Computed values

- Sr2FeMoO6 (SFMO) (P4/mmm): r2SCAN density ρ 5.70 g cm⁻³, crystal binding energy relative to isolated atoms 5.65 eV/atom, DOS at the Fermi level 0.246 per eV per atom; vs measured: Sr2FeMoO6 (double perovskite, P4/mmm): density 5714 kg/m³, or 5.714 g/cm³
- TlPO4 (thallium(III) phosphate) (I-4): r2SCAN+rVV10 density ρ 5.79 g cm⁻³, formation energy with respect to competing phases 105 meV per atom, crystal binding energy relative to isolated atoms 4.59 eV/atom
- Zr4Os5Al (P4/mmm): PBE density ρ 13.16 g cm⁻³, formation energy with respect to competing phases 17 meV per atom, crystal binding energy relative to isolated atoms 7.53 eV/atom, DOS at the Fermi level 0.22 per eV per atom
- CsTlO2 (P6_3/mmc): r2SCAN+rVV10 density ρ 8.54 g cm⁻³, formation energy with respect to competing phases -17 meV per atom, crystal binding energy relative to isolated atoms 3.35 eV/atom
- K2TlBiCl6 (Fm-3m): r2SCAN+rVV10 density ρ 3.26 g cm⁻³, formation energy with respect to competing phases 151 meV per atom, crystal binding energy relative to isolated atoms 3.00 eV/atom
- ScCrF5 (C2/c): r2SCAN+U+rVV10 density ρ 3.41 g cm⁻³, formation energy with respect to competing phases 32 meV per atom
- Cs4Pb9 (I4mm): r2SCAN density ρ 6.41 g cm⁻³, formation energy with respect to competing phases 17 meV per atom, crystal binding energy relative to isolated atoms 2.48 eV/atom
- BiFeO3 (P4mm): r2SCAN density ρ 7.88 g cm⁻³, formation energy with respect to competing phases 16 meV per atom, crystal binding energy relative to isolated atoms 4.56 eV/atom; vs measured: BiFeO3 (R3c): density 8.38 g/cm³ (bulk)
- Sr2Th3Pa2O13 (R-3m): r2SCAN density ρ 8.71 g cm⁻³, formation energy with respect to competing phases 23 meV per atom, crystal binding energy relative to isolated atoms 7.46 eV/atom
- CrVO4-type VPO4 (Cmcm): r2SCAN+U density ρ 3.76 g cm⁻³
- Ca6Bi2As (P-62m): r2SCAN density ρ 4.40 g cm⁻³, crystal binding energy relative to isolated atoms 3.12 eV/atom, DOS at the Fermi level 0.39 per eV per atom
- U3Sb4 (I-43d): r2SCAN density ρ 10.04 g cm⁻³, formation energy with respect to competing phases 22 meV per atom, crystal binding energy relative to isolated atoms 4.43 eV/atom, DOS at the Fermi level 0.68 per eV per atom